{"compound": "tetragonal ScZrGe", "space_group": "No. 129", "method": "HSE", "DOS near EF (about ±0.2 eV) [states/eV per atom]": 0.385}
{"compound": "LaTiGe", "space_group": "P4/nmm", "method": "HSE", "DOS near EF (about ±0.2 eV) [states/eV per atom]": 0.628, "near-EF spin polarization [%]": -27.29, "maximum local spin moment [μB]": 0.880}
{"compound": "monoclinic La6GeSe5 (010) surface", "space_group": "No. 12", "system": "film 19.3 angstroms in thickness", "method": "GGA-PBEsol", "DOS near EF (about ±0.2 eV) [states/eV per atom]": 0.503}
{"compound": "tetragonal TiTaCo2 (110) surface", "space_group": "No. 123", "system": "film 4.0 angstroms in thickness", "method": "HSEsol", "DOS near EF (about ±0.2 eV) [states/eV per atom]": 0.746}
{"compound": "Sc4RhPd2Ga", "space_group": "R-3m", "method": "HISS", "DOS near EF (about ±0.2 eV) [states/eV per atom]": 0.338}
{"compound": "tetragonal Hf3Se (100) surface", "space_group": "No. 82", "system": "film 10.8 angstroms in thickness", "method": "AM05", "DOS near EF (about ±0.2 eV) [states/eV per atom]": 0.888}
{"compound": "VFe2Pt2", "system": "(001) film, about 8 Å thick ({110} on the underlying tetragonal axes), with Ir for the outermost Pt", "method": "DFT-LDA", "remark": "doubtful", "DOS near EF (about ±0.2 eV) [states/eV per atom]": 1.334, "near-EF spin polarization [%]": -25.66, "maximum local spin moment [μB]": 2.439}
{"compound": "tetragonal HfTaSe", "space_group": "No. 129", "system": "two-dimensional crystal, N = 2 layers", "method": "rev-vdW-DF2", "DOS near EF (about ±0.2 eV) [states/eV per atom]": 0.614}
{"compound": "tetragonal Ti2Fe (110) surface", "space_group": "No. 139", "system": "film 8.3 angstroms in thickness", "method": "r²SCAN", "DOS near EF (about ±0.2 eV) [states/eV per atom]": 0.761}
{"compound": "MnNi3Ga", "system": "thin film exposing the (110) face, slab thickness of about 8 Å, indexed in the ordered cell, Ni atoms nearest the surface replaced with Pd", "method": "r²SCAN", "remark": "doubtful: this method may have relaxed the cell to another structure than the given one", "DOS near EF (about ±0.2 eV) [states/eV per atom]": 0.629, "near-EF spin polarization [%]": -25.27, "maximum local spin moment [μB]": 4.122}
{"compound": "trigonal Hf2ZrTiN4 (11-20) surface", "space_group": "No. 156", "system": "film 4.6 angstroms in thickness", "method": "r²SCAN", "DOS near EF (about ±0.2 eV) [states/eV per atom]": 0.611}
{"compound": "tetragonal Rh4Pt5Zn (110) surface", "space_group": "No. 123", "system": "film 3.9 angstroms in thickness", "method": "TM", "DOS near EF (about ±0.2 eV) [states/eV per atom]": 1.658}
{"compound": "Zr3Fe2Cu", "space_group": "P4/mmm", "system": "(101) surface, 8.9 Å film", "method": "r²SCAN", "DOS near EF (about ±0.2 eV) [states/eV per atom]": 0.721}
{"compound": "YScInAl", "space_group": "F-43m", "system": "(110) surface, 10.0 Å film", "method": "r2SCAN+SOC", "DOS near EF (about ±0.2 eV) [states/eV per atom]": 0.597}
{"compound": "Ta3Pt4", "space_group": "I4/mmm", "system": "(110) surface, 4.7 Å film", "method": "r²SCAN", "remark": "doubtful", "DOS near EF (about ±0.2 eV) [states/eV per atom]": 0.615}
{"compound": "tetragonal MgHfBi (100) surface", "space_group": "No. 129", "system": "film 10.8 angstroms in thickness", "method": "vdW-DF3-opt1", "DOS near EF (about ±0.2 eV) [states/eV per atom]": 0.489}
{"compound": "UPdSn", "space_group": "P63/mmc", "system": "(10-10) surface, 12.8 Å film", "method": "PBEsol+D3(BJ)", "DOS near EF (about ±0.2 eV) [states/eV per atom]": 1.548, "near-EF spin polarization [%]": 60.69, "maximum local spin moment [μB]": 2.205}
{"compound": "tetragonal Ni8Cu", "space_group": "No. 139", "method": "r²SCAN", "DOS near EF (about ±0.2 eV) [states/eV per atom]": 1.324, "near-EF spin polarization [%]": -77.34, "maximum local spin moment [μB]": 0.751}
{"compound": "tetragonal TiNb (001) surface", "space_group": "No. 129", "system": "film 6.4 angstroms in thickness", "method": "MGGAC", "DOS near EF (about ±0.2 eV) [states/eV per atom]": 1.102}
{"compound": "ordered GaP0.5As0.5", "system": "thin film exposing the (0001) face, ~13 Å thick, outermost Ga replaced by Al", "method": "DFT-LDA", "DOS near EF (about ±0.2 eV) [states/eV per atom]": 0.602}
{"compound": "monoclinic Ir2In5 (001) surface", "space_group": "No. 15", "system": "film 3.8 angstroms in thickness", "method": "HSE", "DOS near EF (about ±0.2 eV) [states/eV per atom]": 0.486}
{"compound": "rhombohedral MgSc4PtCu2", "space_group": "No. 166", "method": "GGA-PBEsol", "DOS near EF (about ±0.2 eV) [states/eV per atom]": 0.788, "Voigt–Reuss–Hill shear modulus [GPa]": 35.21, "Young's modulus (Voigt–Reuss–Hill average) [GPa]": 93.32, "elastic modulus C11 [GPa]": 146.3, "elastic modulus C12 [GPa]": 70.95, "elastic modulus C13 [GPa]": 54.24}
{"compound": "cubic MgYCu2 (110) surface", "space_group": "No. 225", "system": "film 4.6 angstroms in thickness", "method": "r2SCAN+D3(BJ)+SOC", "remark": "doubtful", "DOS near EF (about ±0.2 eV) [states/eV per atom]": 0.980}
{"compound": "Ti5In2Sn", "space_group": "I4/mmm", "system": "(100) surface, 8.3 Å film", "method": "GGA-PBEsol", "DOS near EF (about ±0.2 eV) [states/eV per atom]": 1.190}